Task: estimate the PBEsol result for YInSc2Te2 [P4mm] (remark: doubtful: the cell and its end members may not have kept one structure).
Answer: E_mix (ref. YScTe and InScTe, both P4/nmm) 56.35 meV/atom

Q: What does PBEsol give for YIn3Sc4Te4 [I4mm] (remark: doubtful: the cell and its end members may not have kept one structure)?
A: The E_mix (ref. YScTe and InScTe, both P4/nmm) is 57.92 meV/atom.